DFT results

MACE-MPA-0 (machine-learned potential) run on orthorhombic In4AlP4Sb [Imm2] finished: E_form = -0.25 eV/atom
PET-OMAD-S (machine-learned potential) run on CuHg2TlSe4 [Cm] finished: E_form = -0.18 eV/atom
PBEsol run on trigonal PdNi3Ge2 [P3m1] finished: E_form = -0.33 eV/atom
vdW-DF-cx run on AlSeF [C2/m] finished: E_form = -1.96 eV/atom
r2SCAN run on trigonal Sr3Bi2 [P-3m1] finished: E_form = -1.10 eV/atom
MACE-MPA-0 (machine-learned potential) run on BaBiO3 [Fm-3m] finished: E_form = -1.96 eV/atom
SCAN run on monoclinic BaTiAs2O8 [C2/m] (remark: doubtful: it includes the strain energy of another functional's geometry) finished: E_form = -2.34 eV/atom
HSE06 run on tetragonal CaTaNO2 [P4mm] finished: E_form = -2.41 eV/atom
HSE06 run on tetragonal RhPd4Zn5 [P4/mmm] (remark: doubtful: it includes the strain energy of another functional's geometry) finished: E_form = -0.70 eV/atom
LDA run on orthorhombic V2C [Pnma] (remark: doubtful: it includes the strain energy of another functional's geometry) finished: E_form = -0.55 eV/atom; vs experiment: V2C (β, hexagonal, P63/mmc): formation enthalpy -147.4 kJ/mol (298 K)
LDA run on monoclinic Tl2Al2SeS3 [C2/m] (remark: doubtful: it includes the strain energy of another functional's geometry) finished: E_form = -0.79 eV/atom
SevenNet-0 (machine-learned potential) run on tetragonal K2BaPtO4 [I-4m2] finished: E_form = -1.50 eV/atom